A 2D sheet of O4 Sn3 Zn1 [#38] (1 ML) was studied in HSE06+D3 (remark: doubtful), where its ionization energy equals 5.42 eV.

A neutral Hg interstitial in Cd5Hg2Se7 [P1] (28-atom cell, from the pure elements) was studied in HSE (remark: doubtful: it includes the strain energy of another functional's geometry), where its formation enthalpy equals 2.37 eV.

Within PBEsol+D3(BJ), Na6Ca3Ge3SeBr17 [P1] is found to have a maximum atom-resolved spin moment of 0.229 Bohr magnetons.

Within PBEsol+SOC, a (100)-oriented surface of americium oxychloride [#129] (film thickness 9.9 Å) (remark: doubtful: differences from other cells or methods may come from unequal k-meshes, smearings or other settings) is found to have a density of states N(E) averaged over approximately EF ± 0.2 eV of 1.083 states/eV per atom and a largest absolute orbital contribution to an atom's magnetic moment of 1.779 Bohr magnetons.

Cu3 S8 Ti3 [#166] was studied in HISS+SOC, where its computed band gap equals 0.00 eV.

A neutral vacant Mo site (Va_Mo) in Mo1 W7 [#166] (32-atom simulation cell) was studied in HSE (remark: doubtful), where its density of states N(E) averaged over approximately EF ± 0.4 eV equals 0.331 states/eV per atom.

A Se-on-N substitution (Se_N) in C1 N1 [#58] (1 of 32 replaced) was studied in GW (G0W0 from r²SCAN), where its computed maximum bandgap in the neighbourhood of the Fermi energy equals 2.496 eV and its computed ε(lowest unoccupied) − ε(highest occupied) equals 2.496 eV.

Al2 Cu1 Sc3 [#123] was studied in HSE (remark: doubtful: it includes the strain energy of another functional's geometry), where its enthalpy of formation equals -0.43 eV per atom.

Within GGA-PBEsol, Rh1 Sb2 Zr6 [#157] is found to have a density of states N(E) averaged over approximately EF ± 0.4 eV of 0.810 states/eV per atom.

A (010)-oriented surface of La1 Pt2 Y1 [#38] (film thickness 7.6 Å) was studied in r²SCAN, where its avg. NN distance rNN equals 2.845 Å, its film thickness t from the outermost nuclear positions equals 5.969 Å and its shortest interatomic distance equals 2.786 Å.

In experiments on bulk Al2O3 (α (corundum), R-3c), the band gap is 9.0 eV (approximate value). The (010) surface of Al2O3 [C2/c] (11.5 Å film) was studied in GGA-PBEsol, where its computed Eg^dir equals 3.549 eV.

Within r²SCAN+rVV10, Al substituting for Sn (next to 3 S and 3 Te) in Pb4Sn2S3Te3 [P3m1] (1 in 6) is found to have a substitution energy E_sub of -0.09 eV.